Calculated properties

formula; space group; case; functional; remark; MLIP-BTE ⟨κl⟩ at 300 K with one element assigned a different mass [W/(m·K)]; largest eigenvalue of the κl tensor at 300 K (Peierls–Boltzmann equation, machine-learned force field, mass of one species rescaled) [W/(m·K)]; smallest principal value of the MLIP-based BTE lattice thermal conductivity tensor at 300 K with the mass of one element artificially altered [W/(m·K)]; directionally averaged lattice thermal conductivity of the isotopically pure crystal at 300 K from the Boltzmann transport equation using a machine-learned interatomic potential, with a modified mass for one element [W/(m·K)]; a-axis lattice thermal conductivity at 300 K (BTE, machine-learned potential, atomic mass of one element modified) [W/(m·K)]; κph,b (300 K, BTE with an ML potential, modified mass for one atomic species) [W/(m·K)]
BiAc; Fm-3m; temperature: 300, mass of: Bi, mass: 74.9; Boltzmann equation in PET-MAD, on a structure that the potential relaxed and DFT didn't, with Bi's mass set to 74.9; "without scattering by electrons; metallic, and in good metals electrons carry most of the heat; the lattice part leaves out scattering by electrons, so may be too high"; 5.13; 5.13; 5.13; 5.13; 5.13; 5.13